{"compound": "PdAu7", "space_group": "Cmmm", "system": "-2% uniaxial strain along [100]", "method": "PBEsol", "maximum first-shell Au–neighbour separation r_max [Å]": 2.915, "average Poisson strain [%]": 0.882}
{"compound": "cobalt hafnium zirconium silicide (Co6HfZr2Si6)", "space_group": "#12", "system": "+0.75% uniaxial strain along [100]", "method": "PET-OMat-S (machine-learned potential)", "V/N [Å3/atom]": 14}